First-principles data

Q: What does PBE give for Te substituting for I in Cs3RbBr2I2 (R-3m) (1 in 8)?
A: The net spin moment of the cell is 1 μB and the largest spin moment on one atom is 0.873 μB.

Q: What does PBEsol give for Si_P in BP (boron monophosphide) (P63/mmc, #194) (1 in every 18 substituted) (remark: doubtful)?
A: The net spin moment of the cell is 0.485 μB and the largest spin moment on one atom is 0.049 μB.

Task: estimate the r2SCAN result for N_O (site 1 of 4) in ordered Hf0.5Ti0.5O2 (P21/m, #11) (1 in every 16 substituted).
Answer: net spin moment of the cell 1 μB and largest spin moment on one atom 0.618 μB

Task: estimate the PBEsol result for P_O (site 1 of 3) in Ta2O5 (ditantalum pentoxide) (C2/m, #12) (5% P-doped).
Answer: net spin moment of the cell 1 μB and largest spin moment on one atom 0.336 μB

Q: What does MS2 give for S substituting for F in alpha-quartz BeF2 (P3121) (1 in 18)?
A: The net spin moment of the cell is 1 μB and the largest spin moment on one atom is 0.481 μB.

Task: estimate the PBE result for Mg_W^× in WMgSrBaO6 (F-43m, #216) (supercell size: 40 atoms).
Answer: net spin moment of the cell 4 μB and largest spin moment on one atom 0.434 μB

Q: What does PBEsol give for H_i^× in corundum-type chromium sesquioxide (supercell size: 40 atoms)?
A: The net spin moment of the cell is 1 μB and the largest spin moment on one atom is 2.418 μB.

Task: estimate the SCAN result for In_Sn in ordered Sn0.125Si0.875 (R3m, #160) (1 in every 4 substituted) (remark: doubtful: the moment doesn't fit the electron count, so bands are partly filled on this k-mesh).
Answer: net spin moment of the cell 0.556 μB and largest spin moment on one atom 0.050 μB

Q: What does WC give for Ge substituting for N (next to 3 Zr) in Zr3Si3N8 (R3) (1 in 16)?
A: The net spin moment of the cell is 0.965 μB and the largest spin moment on one atom is 0.099 μB.

Task: estimate the PBE+D3(BJ) result for a neutral Ga vacancy in GaAlO3 (R32) (40-atom cell) (remark: doubtful: the moment doesn't fit the electron count, so bands are partly filled on this k-mesh).
Answer: net spin moment of the cell 0.618 μB and largest spin moment on one atom 0.125 μB

Q: What does PBE give for a neutral Cs vacancy (12-fold site) in Cs2Tl2Cl3F3 (R3m) (30-atom cell) (remark: doubtful: the moment doesn't fit the electron count, so bands are partly filled on this k-mesh)?
A: The net spin moment of the cell is 0.556 μB and the largest spin moment on one atom is 0.077 μB.

Task: estimate the r2SCAN result for Ag_Mg in PbMgO3 (R3c, #161) (12.5% Ag-doped).
Answer: net spin moment of the cell 1.074 μB and largest spin moment on one atom 0.491 μB

Q: What does HSE06 give for C substituting for N (site 4 of 8) in In3Ga4AlN8 (Pm) (12.5% C) (remark: doubtful)?
A: The net spin moment of the cell is 0.329 μB and the largest spin moment on one atom is 0.100 μB.

Task: estimate the PBEsol result for V_N^× (site 2 of 8) in ordered Ge0.5Si2.5N4 (Pm, #6) (supercell size: 28 atoms).
Answer: net spin moment of the cell 0.957 μB and largest spin moment on one atom 0.196 μB

Task: estimate the PBEsol+D3(BJ) result for N substituting for O (next to 2 Sn and 1 Zn) in ZnSnO3 (C2/m) (8.33% N).
Answer: net spin moment of the cell 1 μB and largest spin moment on one atom 0.286 μB

Task: estimate the PBEsol result for As_Se (site 1 of 4) in ordered Cd0.75Zn0.25Se (P3m1, #156) (6.25% As-doped) (remark: doubtful: the moment doesn't fit the electron count, so bands are partly filled on this k-mesh).
Answer: net spin moment of the cell 0.556 μB and largest spin moment on one atom 0.103 μB

Task: estimate the PBE result for a neutral H interstitial in Ge9Si (Cm) (30-atom cell) (remark: doubtful).
Answer: net spin moment of the cell 0.330 μB and largest spin moment on one atom 0.051 μB

Task: estimate the r²SCAN+rVV10 result for Mo_Nb (site 2 of 2) in Nb2YLaO8 (C2, #5) (1 in every 4 substituted).
Answer: net spin moment of the cell 1 μB and largest spin moment on one atom 0.768 μB

Q: What does LDA give for C_N (next to 5 Sc and 1 Y) in Sc2YN3 (I4/mmm, #139) (1 in every 15 substituted) (remark: doubtful)?
A: The net spin moment of the cell is 0.481 μB and the largest spin moment on one atom is 0.138 μB.

Task: estimate the r2SCAN result for P substituting for Te (next to 1 Mg and 3 Zn) in MgZn2Te3 (P3m1) (8.33% P) (remark: doubtful).
Answer: net spin moment of the cell 0.442 μB and largest spin moment on one atom 0.051 μB

Q: What does RPBE give for Bi_Si (site 1 of 2) in ordered Hf0.5Zr0.5SiO4 (I-4m2, #119) (1 in every 6 substituted)?
A: The net spin moment of the cell is 1 μB and the largest spin moment on one atom is 0.290 μB.

Task: estimate the LDA result for V_Mo^× in ordered W0.5Mo0.5S2 (P-6m2, #187) (biaxial ε∥ = +2% on (0001), 24 atoms/cell) (remark: doubtful: the moment doesn't fit the electron count, so bands are partly filled on this k-mesh).
Answer: net spin moment of the cell 1.377 μB and largest spin moment on one atom 0.206 μB

Q: What does WC give for V_Lu^× in Al3LuO6 (R3, #146) (supercell size: 40 atoms)?
A: The net spin moment of the cell is 3 μB and the largest spin moment on one atom is 0.430 μB.

Q: What does AM05 give for Li_i^× in B1 yttrium(III) nitride (supercell size: 32 atoms) (remark: doubtful)?
A: The net spin moment of the cell is 0.002 μB and the largest spin moment on one atom is 0.000 μB.

Task: estimate the PBE+D3(BJ) result for Sb_Sn in BaSnF4 (barium tin tetrafluoride) (P4/nmm, #129) (1 in every 4 substituted) (remark: doubtful).
Answer: net spin moment of the cell 0.333 μB and largest spin moment on one atom 0.035 μB

Q: What does r2SCAN give for V_Ge^× in GeSi2O6 (C2, #5) (supercell size: 36 atoms)?
A: The net spin moment of the cell is 4 μB and the largest spin moment on one atom is 0.691 μB.

Task: estimate the PBEsol result for V_Cl^× (site 1 of 2) in ordered NaCl0.8Br0.2 (R-3m, #166) (supercell size: 30 atoms).
Answer: net spin moment of the cell 1 μB and largest spin moment on one atom 0.015 μB

Task: estimate the HSE06 result for Sb_Se in VSe2 (vanadium(IV) selenide) (P-3m1, #164) ((0001)-oriented, in-plane biaxial strain of +1.5%, 1 of 16 sites doped) (remark: doubtful).
Answer: net spin moment of the cell 0.444 μB

Q: What does PBE give for Cl_O in Cu2SrO2 (Fddd, #70) (1 in every 12 substituted) (remark: doubtful: the moment doesn't fit the electron count, so bands are partly filled on this k-mesh)?
A: The net spin moment of the cell is 0.780 μB and the largest spin moment on one atom is 0.113 μB.

Q: What does PBE give for V_Hf^× in ordered Hf0.5Zr0.5O2 (P-4m2, #115) (supercell size: 24 atoms)?
A: The net spin moment of the cell is 4 μB and the largest spin moment on one atom is 0.766 μB.

Task: estimate the LDA result for Cl_O in cubic magnesium dioxide (12.5% Cl-doped).
Answer: net spin moment of the cell 1 μB and largest spin moment on one atom 0.346 μB

Task: estimate the r2SCAN result for P substituting for S (next to 2 Zr) in CaZrS3 (Pnma) (1 in 24).
Answer: net spin moment of the cell 1 μB and largest spin moment on one atom 0.358 μB